First-principles data

hexagonal SnGe₂ [P6̄m2, no. 187]
functional: PET-MAD-S 1.6 (machine-learned potential)
E_f: 0.06 eV atom⁻¹